Computed values

According to r2SCAN meta-GGA, ordered Hf₂PtAl₀.₅Ga₀.₅ [Pmmm] (1/1 SL) has an average distance between Al and its 12 nearest neighbours of 2.951 Å.